Computed values

α-cristobalite SiO2(101) surface with 4.9 single silanol groups per nm², band of the bend of OH bonded to Si (mixed with the Si-O stretch of OH bonded to Si; motion of the slab's own bonds; 3 modes per cell) at the reacting site before the step O-H* + Hf(OiPr)4 → O-Hf(OiPr)3* + iPrOH, cell area 1.6 nm² by PBEsol (remark: not checked against measurements) => IR intensity per cell from the dynamic dipole normal to the surface 44 km/mol